When the (110) facet of B1 lead selenide (t_film = 6.6 Å) is calculated with PET-MAD-S 1.6 (machine-learned potential), the surface energy is 0.6 J/m². When the (112̄0) facet of ZnSnCTe (space group R3m, no. 160) (t_film = 7.6 Å) is calculated with revPBE (remark: doubtful: it includes the strain energy of another functional's geometry), the surface energy is 0.4 J/m². When the (001) facet of Nb₂W₅ (space group C2/m, no. 12) (t_film = 5.2 Å) is calculated with GGA-PBE (remark: doubtful: it includes the strain energy of another functional's geometry), the surface energy is 3.6 J/m². We ran GGA-PBE on the (112̄0) facet of Nb₂CN (space group P3m1, no. 156) (t_film = 5.0 Å) and found that its surface energy is 1.3 J/m². We ran GGA-PBE on the (110) facet of LiRhAl₂ (space group Fm3̄m, no. 225) (t_film = 12.7 Å) (remark: doubtful: it includes the strain energy of another functional's geometry) and found that its surface energy is 1.3 J/m². When the (110) facet of chalcopyrite zinc silicon phosphide (t_film = 17.2 Å) is calculated with PW91 (remark: doubtful: it includes the strain energy of another functional's geometry), the surface energy is 0.8 J/m². When the (010) facet of ordered W₀.₅Mo₀.₅ (space group Imma, no. 74) (t_film = 4.4 Å) is calculated with PET-OMat-S (machine-learned potential), the surface energy is 2.9 J/m². We ran r2SCAN meta-GGA on the (010) facet of PtPdSi₂ (space group Pmn2₁, no. 31) (t_film = 16.6 Å) and found that its surface energy is 1.7 J/m². We ran PET-OMat-S (machine-learned potential) on the (0001) facet of NbCo₃ (space group P6₃/mmc, no. 194) (t_film = 4.1 Å) and found that its surface energy is 2.3 J/m². We ran PET-OMat-S (machine-learned potential) on the (010) facet of AuCuSn₂ (space group Pnnm, no. 58) (t_film = 7.2 Å) and found that its surface energy is 0.6 J/m². We ran r2SCAN meta-GGA on the (100) facet of Au₄NI (space group I4̄m2, no. 119) (t_film = 14.4 Å) and found that its surface energy is 0.5 J/m². We ran MACE-MPA-0+D3(BJ) (machine-learned potential) on the (112̄0) facet of ordered AlAs₀.₅Sb₀.₅ (space group P3m1, no. 156) (t_film = 6.3 Å) and found that its surface energy is 0.7 J/m². When the (112̄0) facet of InAl₂P₂As (space group P3m1, no. 156) (t_film = 8.0 Å) is calculated with revTPSS (remark: doubtful: it includes the strain energy of another functional's geometry), the surface energy is 0.6 J/m². We ran DFT-LDA on the (010) surface of TiSi (space group Cmmm) (10.3 Å film) (remark: doubtful: it includes the strain energy of another functional's geometry) and found that its surface energy is 1.6 J/m². When the (010) facet of AlBN₂ (space group Cm, no. 8) (t_film = 4.1 Å) is calculated with GGA-PBEsol, the surface energy is 2.1 J/m². When the (010) surface of YSc2N3 (space group Immm) (4.7 Å film) is calculated with PET-MAD-S 1.6 (machine-learned potential), the surface energy is 1.2 J/m². When the (010) surface of CrWB2 (space group Amm2) (7.6 Å film) is calculated with SevenNet-l3i5 (machine-learned potential), the surface energy is 3.5 J/m². When the (110) facet of FeCo₂Pt (space group Pmmm, no. 47) (t_film = 6.3 Å) is calculated with MACE-MPA-0 (machine-learned potential), the surface energy is 1.8 J/m². When the (010) facet of Al₄PAs₂Sb (space group Cm, no. 8) (t_film = 8.1 Å) is calculated with DFT-LDA (remark: doubtful: it includes the strain energy of another functional's geometry), the surface energy is 0.8 J/m². When the (112̄0) facet of PdTeSe (space group P3m1, no. 156) (t_film = 9.8 Å) is calculated with r2SCAN meta-GGA, the surface energy is 0.6 J/m². When the (100) surface of GaAl2Sb2As (space group Imm2) (4.3 Å film) is calculated with r2SCAN meta-GGA, the surface energy is 0.5 J/m². When the (110) facet of fcc iridium (t_film = 6.8 Å) is calculated with PET-MAD-S 1.6 (machine-learned potential), the surface energy is 2.9 J/m². When the (010) facet of Ni₃AgZn₄ (space group Cmmm, no. 65) (t_film = 12.0 Å) is calculated with DFT-LDA (remark: doubtful: it includes the strain energy of another functional's geometry), the surface energy is 2.2 J/m². We ran DFT-LDA on the (110) facet of niobium arsenide (space group I4₁md, no. 109) (t_film = 8.5 Å) and found that its surface energy is 2.3 J/m². When the (112̄0) facet of B₂NP (space group R3m, no. 160) (t_film = 7.3 Å) is calculated with revPBE (remark: doubtful: it includes the strain energy of another functional's geometry), the surface energy is 0.4 J/m². When the (112̄0) facet of ordered NiP₀.₅As₀.₅ (space group P6̄m2, no. 187) (t_film = 3.5 Å) is calculated with PET-OMat-S (machine-learned potential), the surface energy is 0.6 J/m². We ran PET-MAD-S 1.6 (machine-learned potential) on the (110) facet of ordered W₀.₅Mo₀.₅Si₂ (space group Cmme, no. 67) (t_film = 3.9 Å) and found that its surface energy is 2.6 J/m². When the (100) surface of α-ZrSi (space group Pnma) (13.9 Å film) is calculated with PET-OMAD-S (machine-learned potential), the surface energy is 2.4 J/m². We ran BLYP on the (0001) facet of Cu₃Sn (space group P6₃/mmc, no. 194) (t_film = 8.4 Å) (remark: doubtful: it includes the strain energy of another functional's geometry) and found that its surface energy is 0.2 J/m². When the (110) facet of zinc-blende gallium antimonide (t_film = 4.3 Å) is calculated with GGA-PBEsol, the surface energy is 0.5 J/m². We ran MACE-MPA-0 (machine-learned potential) on the (0001) facet of ilmenite-type cadmium metastannate (t_film = 15.0 Å) and found that its surface energy is 0.6 J/m². When the (101̄0) facet of Ti₂CN (space group P3̄m1, no. 164) (t_film = 10.4 Å) is calculated with DFT-LDA (remark: doubtful: it includes the strain energy of another functional's geometry), the surface energy is 2.8 J/m².